Simulation summary

According to DFT (r2SCAN), hexagonal Na2LiP (space group P63/mmc) has a hole eff. mass (directional harmonic avg.) of 0.753 m_0.
According to DFT (r2SCAN), cubic BaPdF6 (space group Fm-3m) (remark: doubtful) has a hole eff. mass (directional harmonic avg.) of 7.893 m_0.
At the DFT (r2SCAN) level, monoclinic Mg2HgSeTe2 (space group Cm) (remark: doubtful) shows a hole eff. mass (directional harmonic avg.) of 0.624 m_0.
At the SOGGA level, orthorhombic Na2TaNbO6 (space group Imm2) (remark: doubtful) shows a hole eff. mass (directional harmonic avg.) of 1.623 m_0.
According to r2SCAN+rVV10, monoclinic CdZn3Hg2S5Se (space group Cm) has a hole eff. mass (directional harmonic avg.) of 0.295 m_0.
According to DFT (r2SCAN), rhombohedral Zn4SSe2Te (space group R3m) has a hole eff. mass (directional harmonic avg.) of 0.301 m_0.
According to DFT-PBEsol, orthorhombic LuBr2I (space group Cmcm) has a hole eff. mass (directional harmonic avg.) of 1.005 m_0, a G_H of 7.37 GPa, a VRH-averaged elastic modulus E of 18.82 GPa, a ν (Hill average) of 0.277 and a longitudinal acoustic velocity (polycrystalline average) of 1.952 km/s.
At the OFR2 level, rhombohedral InGa4AsP4 (space group R3m) shows a hole eff. mass (directional harmonic avg.) of 0.216 m_0.
At the DFT (r2SCAN) level, orthorhombic InGa3Al2Sb6 (space group Pmm2) shows a hole eff. mass (directional harmonic avg.) of 0.105 m_0, a G_H of 31.26 GPa, a VRH-averaged elastic modulus E of 78.23 GPa, a ν (Hill average) of 0.251 and a calculated Vickers hardness (empirical relation) of 4.721 GPa.
According to TASK, orthorhombic Mg2Cd2HgSe5 (space group Imm2) has a hole eff. mass (directional harmonic avg.) of 0.489 m_0.
According to SCAN+rVV10, monoclinic InGaV2O8 (space group C2/m) (remark: doubtful) has a hole eff. mass (directional harmonic avg.) of 1.427 m_0.
According to mTASK, rhombohedral KLiSn2Br6 (space group R3) has a hole eff. mass (directional harmonic avg.) of 0.712 m_0.
At the AM05 level, tetragonal CuAl3P2Se2 (space group P-4m2) shows a hole eff. mass (directional harmonic avg.) of 0.549 m_0.
According to DFT (LDA), monoclinic Ca2HgO2Cl2 (space group C2/m) has a hole eff. mass (directional harmonic avg.) of 2.646 m_0, a G_H of 22.30 GPa, a VRH-averaged elastic modulus E of 59.81 GPa, a ν (Hill average) of 0.341 and a longitudinal acoustic velocity (polycrystalline average) of 4.403 km/s.
At the TASK level, tetragonal ordered Cd0.8Zn0.2Te (space group I-4m2) shows a hole eff. mass (directional harmonic avg.) of 0.269 m_0.
According to SOGGA11, monoclinic Li5BiF8 (space group C2/m) (remark: doubtful) has a hole eff. mass (directional harmonic avg.) of 3.384 m_0.
According to DFT (r2SCAN), tetragonal ordered Rb0.5K1.5O (space group P-4m2) has a hole eff. mass (directional harmonic avg.) of 3.561 m_0.
At the DFT (r2SCAN) level, monoclinic CaMnTe2O8 (space group C2/m) shows a hole eff. mass (directional harmonic avg.) of 0.462 m_0 and a maximum site-projected spin moment of 2.612 μ_B.
At the DFT (r2SCAN) level, monoclinic CsKTl2O2 (space group Cm) (remark: doubtful) shows a hole eff. mass (directional harmonic avg.) of 2.346 m_0.
According to DFT (r2SCAN), cubic BeNbOsGa (space group F-43m) has a hole eff. mass (directional harmonic avg.) of 0.353 m_0.
At the DFT (r2SCAN) level, rhombohedral Be3HgS3Se (space group R3m) shows a hole eff. mass (directional harmonic avg.) of 0.423 m_0.
According to DFT-PBEsol, monoclinic Rb3Cr3Te5S (space group Cm) (remark: doubtful: two programs disagree under PBEsol) has a hole eff. mass (directional harmonic avg.) of 1.869 m_0.
According to hybrid DFT (HSE06), cubic HgPb3S4 (space group P-43m) has a hole eff. mass (directional harmonic avg.) of 0.781 m_0.
At the DFT (LDA) level, trigonal Li2TeF6 (space group P-31m) shows a hole eff. mass (directional harmonic avg.) of 1.335 m_0.